Compound & Symmetry & Case & Functional & Result \\
\hline
V8Ga4BC3 & R3m & -1.6% biaxial strain in the (0001) plane & GGA-PBEsol & mean atomic volume 11.5 Å³ per atom \\
CdK2SiTe4 & No. 121 & under biaxial strain of +2% in the (110) plane & HSE & a 8.705 angstrom; unit cell dimension c 7.387 angstrom; calculated density 4.328 g/cm3; mean NN distance 2.853 angstrom; shortest bond length from Cd to its first coordination sphere 2.891 angstrom; longest Cd bond length in the first coordination shell 2.898 angstrom \\
Y2CoCrO6 & R-3 & on the lattice of La2CoCrO6 & BEEF-vdW & calculated E_gap 0.68 eV \\
N5TiZr4 & No. 12 & - & SevenNet-0 (machine-learned potential) & K_0 166 GPa \\
Fe4PdPt & No. 216 & under uniaxial strain of +2% in the [001] direction, other dimensions fixed & DFT-LDA & magnetic moment 1.62 μ_B/atom \\
Mo4Nb2W & No. 42 & under 4 GPa & r²SCAN & a 3.174 angstrom; lattice parameter b 4.499 angstrom; unit cell dimension c 31.43 angstrom; calculated density 11.15 g/cm3; mean NN distance 2.725 angstrom; shortest bond length from W to its first coordination sphere 2.710 angstrom \\
Ag2SSe2Si & No. 36 & - & r2SCAN+rVV10 & average electron effective mass 0.18 m_0 \\
CuPd2Sn & No. 51 & - & GGA-PBEsol & formation enthalpy -0.37 eV atom⁻¹ \\